{"compound": "La2SbO", "space_group": "P4/nmm, tetragonal", "method": "r2SCAN", "ρ(300 K) [micro-ohm cm]": 46}